First-principles data

When the reaction O-[C4H12NSi]* + HfCp(NMe2)3 → O-Hf(C5H5)(NMe2)2* + [C4H12NSi]NMe2 (HfCp(NMe2)3 = (cyclopentadienyl)tris(dimethylamido)hafnium) at a full inhibitor layer of bis(dimethylamino)dimethylsilane (bound by SiMe2(NMe2)2 + H* → SiC4H12N* + C2H7N; 1.7 per nm²), less one molecule per cell, on OH-terminated amorphous HfO₂ (6.7 OH nm⁻²) (cell footprint 1.19 nm²) is calculated with r²SCAN+rVV10 (remark: not checked against measurements; from a constrained structure, not a true saddle; one patch of a glass that a learned potential made), the transition-state energy referenced to the reactants at infinite separation is 0.53 eV and the barrier height measured from the adsorbed state is 1.96 eV.
We ran r²SCAN+rVV10 on the reaction Ru(EtCp)2 → C14H17Ru* + H* (by C-H scission, on the surface's metal atoms; Ru(EtCp)2 = bis(ethylcyclopentadienyl)ruthenium) at a full inhibitor layer of pivalic acid (bound by tBuCOOH → C5H9O2* + ½ H2; 3.9 per nm²) on bare TiN(100) surface (cell footprint 1.78 nm²) (remark: not checked against measurements; from a constrained structure, not a true saddle; the reference layer relaxed to a lower form) and found that its transition-state energy referenced to the reactants at infinite separation is 2.56 eV and its increase in TS energy caused by the inhibitor, relative to the uninhibited surface, each at its best site is 2.23 eV.